Within r2SCAN+rVV10//rev-vdW-DF2, surface-bound Al(CH3CH(CH2)CH3)Cl2 on Al3Sc (111), Al/Sc-terminated (remark: the same calculation in rev-vdW-DF2 missed its lab check on binding energies) is found to have a free energy of adsorption with harmonic vibrational contributions at 200 °C and 10 Pa of -0.60 eV, a free energy of adsorption with harmonic vibrational contributions at 300 °C and 10 Pa of -0.32 eV and a free energy of adsorption with harmonic vibrational contributions at 400 °C and 10 Pa of -0.05 eV.
Within optB88-vdW//rev-vdW-DF2, SiH3CH3 on the Si-terminated (110) surface of Mo3Si (remark: the same calculation in rev-vdW-DF2 missed its lab check on binding energies) is found to have a free energy of adsorption with harmonic vibrational contributions at 200 °C and 10 Pa of -0.07 eV, a free energy of adsorption with harmonic vibrational contributions at 300 °C and 10 Pa of 0.19 eV and a free energy of adsorption with harmonic vibrational contributions at 400 °C and 10 Pa of 0.44 eV.
the Si-terminated MoSi2(10-11) slab (hexagonal bulk structure) with Si2H6 adsorbed was studied in r2SCAN+rVV10//rev-vdW-DF2 (remark: the same calculation in rev-vdW-DF2 missed its lab check on binding energies), where its free energy of adsorption with harmonic vibrational contributions at 200 °C and 10 Pa equals 0.70 eV, its free energy of adsorption with harmonic vibrational contributions at 300 °C and 10 Pa equals 0.91 eV and its free energy of adsorption with harmonic vibrational contributions at 400 °C and 10 Pa equals 1.11 eV.
CH3OH_ads on molybdenum (321) was studied in optB88-vdW//rev-vdW-DF2 (remark: the same calculation in rev-vdW-DF2 missed its lab check on binding energies), where its free energy of adsorption with harmonic vibrational contributions at 200 °C and 10 Pa equals 0.14 eV, its free energy of adsorption with harmonic vibrational contributions at 300 °C and 10 Pa equals 0.38 eV and its free energy of adsorption with harmonic vibrational contributions at 400 °C and 10 Pa equals 0.62 eV.
adsorbed SiH3I on the silicon-terminated (210) surface of TiSi (indexed with b < c < a) was studied in rev-vdW-DF2 (remark: this method missed its lab check on binding energies), where its free energy of adsorption with harmonic vibrational contributions at 200 °C and 10 Pa equals -0.53 eV, its free energy of adsorption with harmonic vibrational contributions at 300 °C and 10 Pa equals -0.27 eV and its free energy of adsorption with harmonic vibrational contributions at 400 °C and 10 Pa equals -0.01 eV.
Al(N(CH3)2)2Br(ads) on Al3Ta(110) (Al termination) was studied in r2SCAN+rVV10//rev-vdW-DF2 (remark: the same calculation in rev-vdW-DF2 missed its lab check on binding energies), where its free energy of adsorption with harmonic vibrational contributions at 200 °C and 10 Pa equals -1.75 eV, its free energy of adsorption with harmonic vibrational contributions at 300 °C and 10 Pa equals -1.43 eV and its free energy of adsorption with harmonic vibrational contributions at 400 °C and 10 Pa equals -1.11 eV.
CH2CHCHO adsorbed on Ru(0001) was studied in rev-vdW-DF2 (remark: this method missed its lab check on binding energies), where its free energy of adsorption with harmonic vibrational contributions at 200 °C and 10 Pa equals -1.09 eV, its free energy of adsorption with harmonic vibrational contributions at 300 °C and 10 Pa equals -0.81 eV and its free energy of adsorption with harmonic vibrational contributions at 400 °C and 10 Pa equals -0.53 eV.
atomic Br on the mixed N/Ti-terminated TiN(100) surface was studied in optB88-vdW//rev-vdW-DF2 (remark: the same calculation in rev-vdW-DF2 missed its lab check on binding energies), where its free energy of adsorption with harmonic vibrational contributions at 200 °C and 10 Pa equals -2.58 eV, its free energy of adsorption with harmonic vibrational contributions at 300 °C and 10 Pa equals -2.39 eV and its free energy of adsorption with harmonic vibrational contributions at 400 °C and 10 Pa equals -2.19 eV.
AlH2Cl_ads on copper (111) was studied in RPBE//rev-vdW-DF2 (remark: the same calculation in rev-vdW-DF2 missed its lab check on binding energies), where its free energy of adsorption with harmonic vibrational contributions at 200 °C and 10 Pa equals 0.24 eV, its free energy of adsorption with harmonic vibrational contributions at 300 °C and 10 Pa equals 0.49 eV and its free energy of adsorption with harmonic vibrational contributions at 400 °C and 10 Pa equals 0.74 eV.
AlH2F_ads on tungsten (110) was studied in optB88-vdW//rev-vdW-DF2 (remark: the same calculation in rev-vdW-DF2 missed its lab check on binding energies; some starts fell apart, so it may be short-lived), where its free energy of adsorption with harmonic vibrational contributions at 200 °C and 10 Pa equals -1.92 eV, its free energy of adsorption with harmonic vibrational contributions at 300 °C and 10 Pa equals -1.68 eV and its free energy of adsorption with harmonic vibrational contributions at 400 °C and 10 Pa equals -1.43 eV.
Within rev-vdW-DF2, the CH3CHCH2 adsorbate on the Al/Rh-terminated RhAl(110) facet (remark: this method missed its lab check on binding energies) is found to have a free energy of adsorption with harmonic vibrational contributions at 200 °C and 10 Pa of 0.26 eV, a free energy of adsorption with harmonic vibrational contributions at 300 °C and 10 Pa of 0.52 eV and a free energy of adsorption with harmonic vibrational contributions at 400 °C and 10 Pa of 0.77 eV.
Within optB88-vdW//rev-vdW-DF2, AlH2(iPr-amd) adsorbed on Al/Ni-terminated NiAl(110) (iPr-amd: N,N'-diisopropylacetamidinate) (remark: the same calculation in rev-vdW-DF2 missed its lab check on binding energies) is found to have a free energy of adsorption with harmonic vibrational contributions at 200 °C and 10 Pa of -0.81 eV, a free energy of adsorption with harmonic vibrational contributions at 300 °C and 10 Pa of -0.53 eV and a free energy of adsorption with harmonic vibrational contributions at 400 °C and 10 Pa of -0.24 eV.
CH3Cl adsorbed on Si-terminated MnP-type RhSi(011) (axes b < a < c) was studied in r2SCAN+rVV10//rev-vdW-DF2 (remark: the same calculation in rev-vdW-DF2 missed its lab check on binding energies), where its free energy of adsorption with harmonic vibrational contributions at 200 °C and 10 Pa equals 0.55 eV, its free energy of adsorption with harmonic vibrational contributions at 300 °C and 10 Pa equals 0.75 eV and its free energy of adsorption with harmonic vibrational contributions at 400 °C and 10 Pa equals 0.95 eV.
HCl adsorbed on Si-terminated C54-TiSi2(111) was studied in r2SCAN+rVV10//rev-vdW-DF2 (remark: the same calculation in rev-vdW-DF2 missed its lab check on binding energies), where its free energy of adsorption with harmonic vibrational contributions at 200 °C and 10 Pa equals 0.73 eV, its free energy of adsorption with harmonic vibrational contributions at 300 °C and 10 Pa equals 0.92 eV and its free energy of adsorption with harmonic vibrational contributions at 400 °C and 10 Pa equals 1.10 eV.
CHCCCH adsorbed on Si-terminated IrSi(011) (axes b < a < c) was studied in rev-vdW-DF2 (remark: this method missed its lab check on binding energies), where its free energy of adsorption with harmonic vibrational contributions at 200 °C and 10 Pa equals -1.64 eV, its free energy of adsorption with harmonic vibrational contributions at 300 °C and 10 Pa equals -1.35 eV and its free energy of adsorption with harmonic vibrational contributions at 400 °C and 10 Pa equals -1.06 eV.
Within r2SCAN+rVV10//rev-vdW-DF2, AlHBr2/γ-TiAl(110) (Al-terminated) (remark: the same calculation in rev-vdW-DF2 missed its lab check on binding energies; the slab's lower magnetic state isn't used) is found to have a free energy of adsorption with harmonic vibrational contributions at 200 °C and 10 Pa of -0.98 eV, a free energy of adsorption with harmonic vibrational contributions at 300 °C and 10 Pa of -0.71 eV and a free energy of adsorption with harmonic vibrational contributions at 400 °C and 10 Pa of -0.45 eV.